1. Li₃CaCuTe₃(0001) surface (R3m, no. 160): r2SCAN+rVV10 E_surf 0.32 J m⁻²
2. Sr3Ca5Mn8O24 (Pm), (010) surface: r2SCAN meta-GGA (remark: may be polar) E_surf 1.31 J m⁻²
3. Nb₁₅Al₃Sn₂(0001) surface (R3̄, no. 148): r2SCAN meta-GGA E_surf 1.99 J m⁻²
4. Rb₂K₃Ag₄TbCu₄F₃₂(111) surface (P4, no. 75): r2SCAN meta-GGA E_surf 0.32 J m⁻²